Simulation summary

## CoFeAlO4 [Imma]
r2SCAN+U results
density: 4.84 g/cm³
decomposition energy ΔE_d (compound minus competing phases): 71 meV per atom

## rhombohedral lanthanum cobalt manganese oxide
r2SCAN+U results
density: 6.86 g/cm³

## monoclinic yttrium oxide hydroxide
r²SCAN results
density: 4.58 g/cm³
decomposition energy ΔE_d (compound minus competing phases): -25 meV per atom
E_coh: 5.90 eV atom⁻¹

## beryllium chromite [Fd-3m]
r2SCAN+U results
density: 4.74 g/cm³
measured: BeCr2O4 (Pnma): density 4420 kg/m³

## Lu2Ti2O5Se2 [P3m1]
r²SCAN results
density: 6.47 g/cm³
decomposition energy ΔE_d (compound minus competing phases): 226 meV per atom
E_coh: 6.20 eV atom⁻¹
density of states at the Fermi level: 0.08 per eV per atom

## KCdInSb2 [I-4m2]
HSEsol results
density: 5.29 g/cm³
decomposition energy ΔE_d (compound minus competing phases): 64 meV per atom

## Na2ThGe2O7 [P-1]
r²SCAN results
density: 4.87 g/cm³
decomposition energy ΔE_d (compound minus competing phases): 40 meV per atom
E_coh: 5.43 eV atom⁻¹

## B12O17Cl2 [C2]
r2SCAN+rVV10 results
density: 2.29 g/cm³
E_coh: 6.51 eV atom⁻¹

## CuFe4S4 [Pmm2]
r2SCAN+rVV10 results
density: 4.51 g/cm³
E_coh: 4.41 eV atom⁻¹

## Cs2BaCaSb2 [Pccm]
r2SCAN+rVV10 results
density: 4.04 g/cm³
E_coh: 2.92 eV atom⁻¹

## K2AgCuF6 [P4/mbm]
r²SCAN results
density: 4.16 g/cm³
decomposition energy ΔE_d (compound minus competing phases): 16 meV per atom
E_coh: 3.60 eV atom⁻¹
density of states at the Fermi level: 0.16 per eV per atom

## 1T-vanadous chloride
GGA-PBE results
density: 2.72 g/cm³
decomposition energy ΔE_d (compound minus competing phases): -49 meV per atom
E_coh: 3.97 eV atom⁻¹
measured: density 3.09 g/cm³ (hexagonal), cohesive energy 3.98 eV per atom (heats of formation)

## caesium tetrabromocadmate [Ama2]
r2SCAN+rVV10 results
density: 4.07 g/cm³
decomposition energy ΔE_d (compound minus competing phases): 43 meV per atom
E_coh: 2.87 eV atom⁻¹

## calcium bromide iodide [F-43m]
r2SCAN+rVV10 results
density: 3.60 g/cm³
decomposition energy ΔE_d (compound minus competing phases): 8 meV per atom
E_coh: 3.78 eV atom⁻¹

## SrPdPb [Pnma]
GGA-PBE results
density: 8.29 g/cm³
decomposition energy ΔE_d (compound minus competing phases): -67 meV per atom
E_coh: 3.35 eV atom⁻¹
density of states at the Fermi level: 0.44 per eV per atom

## CeTiO4 [I4_1/amd]
GGA-PBE results
density: 4.87 g/cm³
decomposition energy ΔE_d (compound minus competing phases): 50 meV per atom
E_coh: 6.88 eV atom⁻¹

## Na3La3Mo20S46 [Pm]
r2SCAN+rVV10 results
density: 4.64 g/cm³
decomposition energy ΔE_d (compound minus competing phases): 38 meV per atom
E_coh: 5.00 eV atom⁻¹

## Pm3Ac2As2S2 [P-3m1]
r2SCAN+rVV10 results
density: 7.02 g/cm³
decomposition energy ΔE_d (compound minus competing phases): 44 meV per atom
density of states at the Fermi level: 0.38 per eV per atom

## lithium borofluoride [I4_1/amd]
r²SCAN results
density: 2.72 g/cm³
decomposition energy ΔE_d (compound minus competing phases): 31 meV per atom
E_coh: 5.02 eV atom⁻¹
measured: LiBF4 (orthorhombic): density 1.967 g/cm³

## Zn2Al3Hf2N7 [R3m]
r²SCAN results
density: 6.96 g/cm³
decomposition energy ΔE_d (compound minus competing phases): 17 meV per atom
E_coh: 5.64 eV atom⁻¹

## Cs3SnF5 [Cm]
r²SCAN results
density: 4.65 g/cm³
decomposition energy ΔE_d (compound minus competing phases): 10 meV per atom
E_coh: 3.85 eV atom⁻¹

## LaWN3 [Pna21]
r²SCAN results
density: 9.35 g/cm³
decomposition energy ΔE_d (compound minus competing phases): 6 meV per atom
E_coh: 6.47 eV atom⁻¹

## RbCrF4 [P4/mbm]
r²SCAN results
density: 3.98 g/cm³
E_coh: 4.44 eV atom⁻¹

## yttrium monotelluride [Cmcm]
GGA-PBE results
density: 5.32 g/cm³
decomposition energy ΔE_d (compound minus competing phases): 87 meV per atom
E_coh: 4.57 eV atom⁻¹
density of states at the Fermi level: 0.57 per eV per atom

## LiBaInSb2 [I-4m2], no spin
r²SCAN results
density: 5.51 g/cm³
E_coh: 3.06 eV atom⁻¹

## Ba2AuSb [Fm-3m]
r²SCAN results
density: 6.97 g/cm³
decomposition energy ΔE_d (compound minus competing phases): 16 meV per atom
E_coh: 3.63 eV atom⁻¹

## K2NiF4-type potassium tetrafluorocobaltate(II)
r2SCAN+U results
density: 3.29 g/cm³
decomposition energy ΔE_d (compound minus competing phases): -4 meV per atom
measured: density 3.22 g/cm³

## Rb2CrF6 [P-3m1]
r2SCAN+rVV10 results
density: 4.12 g/cm³
E_coh: 4.27 eV atom⁻¹

## KBiF4 [I41/amd]
GGA-PBE results
density: 5.29 g/cm³
decomposition energy ΔE_d (compound minus competing phases): 6 meV per atom
E_coh: 3.91 eV atom⁻¹

## Tl4HfS4 [I4_1/a]
GGA-PBE results
density: 6.14 g/cm³
decomposition energy ΔE_d (compound minus competing phases): 47 meV per atom
E_coh: 3.72 eV atom⁻¹

## TaBe2 [Fd-3m]
GGA-PBE results
density: 9.53 g/cm³
decomposition energy ΔE_d (compound minus competing phases): 33 meV per atom
E_coh: 5.39 eV atom⁻¹
density of states at the Fermi level: 0.52 per eV per atom
measured: density 9.79 g/cm³ (powder, pycnometry)

## Be6C2N [I4/mmm]
r²SCAN results
density: 2.52 g/cm³
decomposition energy ΔE_d (compound minus competing phases): 347 meV per atom
E_coh: 4.94 eV atom⁻¹
density of states at the Fermi level: 0.09 per eV per atom